First-principles data

amorphous In-Ga-Zn oxide (In:Ga:Zn = 1:4:1), Ga atom (bonded to 4 O; 3.36 Å from the defect) at an O vacancy (charge +2; the missing O was bonded to 3 Ga; nearest metals Ga at 1.7 Å, Ga at 2.3 Å, Ga at 2.3 Å, Ga at 3.4 Å and Ga at 3.6 Å) by HSE06 on r²SCAN geometries (remark: such values missed their lab check; a learned potential made the glass) -> ⁷¹Ga NMR quadrupolar coupling parameter C_Q -14.5 MHz
the reaction Ti(N(CH3)2)3(Cp)* + H* → Ti(N(CH3)2)2(Cp)* + HN(CH3)2* on Si-terminated C54-TiSi2(111) precovered with 13.2 H per nm², 1.82 nm² cell by rev-vdW-DF2 (remark: this method missed its lab check on clean surfaces' barriers; the surface itself rearranges; the layer rearranges into a lower form than its reference; the layer has a lower arrangement that the search missed; the barrier may be too high, as the path starts above the reactants' lowest state; the layer rearranges into a higher form than its reference, and a lower one may exist; the search may have missed a lower arrangement of the layer; may include a further rebuilding of the surface; the barrier may be too low, as DFT didn't follow the whole path; a lower path may have been missed; DFT didn't follow the whole path) -> activation energy E_a (reference: reactants adsorbed separately) 3.09 eV
clean monoclinic HfO2(-111) surface, surface Hf atom (bonded to 6 O, and to O of the adsorbate; 1.1 Å below the adsorbate-free surface's top heavy atom; one of 3 alike) beside intact adsorbed W(CO)6, surface coverage 0.76 nm⁻² by PBEsol ΔSCF on r²SCAN+rVV10 geometries (remark: its lab check passed, but had no case like this; its calibration, in a metal, may not carry over; less sure for a transition metal in a compound) -> E_B(Hf 4f7/2) (adsorbate-free surface E_vac = 0, calibrated to one experimental line) 21.40 eV
adsorbed CF4 on rutile TiO2(110) after fluorination to 5.2 terminal plus 5.2 bridging F per nm², non-dissociative adsorption, θ = 0.87 nm⁻² by RPBE-D3//r²SCAN+rVV10 (remark: not checked against measurements; depends on the slab's thickness; the surface is metastable, as it has a lower form) -> adsorption energy E_ads (negative = exothermic) -0.12 eV
N_O near the a-Al2O3/a-InGaZnO4 interface, distance to interface 2 = 0.4 Å, in a-Al2O3, nearest neighbors 2 × Al, 2 × In by hybrid DFT (HSE06) (remark: one site in one model) -> net spin magnetic moment in charge state +3 2 μ_B, shortest bond distance from the N atom, to a neighbouring O, charge state +3 1.228 angstrom, IAO charge of the N atom, charge state +3 -0.12 e, largest atomic Hirshfeld spin population, on N, charge state +3 0.98 μ_B
gas-phase dissociative electron attachment e⁻ + GeMe3(dmp) → GeMe3 + dmp⁻, dmp: 3-dimethylaminopropyl by ωB97M-V//ωB97X-D3(BJ) (remark: not checked against measurements) -> thermochemical threshold at 0 K 3.30 eV
the aqueous cleavage of the Sn-O bond of Sn(OH)3-OSn(OH)3 (a cluster model of SnO2) by HF2⁻, 4 further explicit waters, etchant at 1 mol/L, a path on which the metal first binds the new group by PBE0-D3(BJ)/SMD//B3LYP-D4 (remark: this method missed its lab check; the metal has fewer neighbors than in many solids, so may react far more easily than its film; the metal may hold too few waters; ωB97M-V's barriers on metals are below measured ones; forms with a further bridge, which can be much lower, were left out) -> free energy of activation ΔG_act (25 °C, max. rise from reactants or any prior minimum) 49.5 kJ mol⁻¹, log₁₀(k_TST/s⁻¹) per bond (25 °C, [etchant] = 1 M) 4.1
Nb2O5 in the amorphous state, reaction Nb-O + CH3OH → Nb-OCH3 + H-O of one molecule with one Nb-O bond, one scissile bond of 3.39 Å selected for a low-lying transition state, with 5 O around the target Nb and 2 Nb around the leaving O, whose other bonds are at 113° and 134° to it by r²SCAN+rVV10 (remark: this method missed its lab check on reaction energies; a learned potential made the glass; other bonds change too; the search is unsure in glasses with a metal; the attacked bond doesn't fully break; counted from a lower form of the glass) -> reaction energy relative to the gas-phase molecule and the pristine glass (negative = exothermic) -0.72 eV